Task: estimate the DFT (PBEsol) result for Pb-doped CaTiO₃ perovskite (1 Pb replacing Ca per 8 f.u.) (stress-free, space group Pm, pseudocubic axes a ≤ b ≤ c) (remark: the same calculation in r2SCAN+rVV10 missed its lab check; the perovskite cell's tilts and polarity may come from its cation order; the cell is polar, so this may be a frozen ferroelectric's response).
Answer: soft phonon frequency for polarization along a 65 cm^-1, soft-mode wavenumber along b 92 cm^-1, soft TO mode frequency for E ∥ c 107 cm^-1, relative weight of the soft mode in the phonon part of the permittivity (E ∥ a) 0.82, soft-mode share of the b-axis lattice permittivity 0.78 and c-axis soft-mode contribution normalized to the c-axis ionic dielectric constant 0.45

Q: What does PBE0-D3(BJ)//ωB97X-D3(BJ) give for the gas-phase dissociative ionization e⁻ + Nb(SiMe3)Cl4 → Nb(SiMe3)Cl3 + Cl⁺ + 2 e⁻ (remark: not checked against measurements)?
A: The thermochemical threshold at 0 K is 16.33 eV.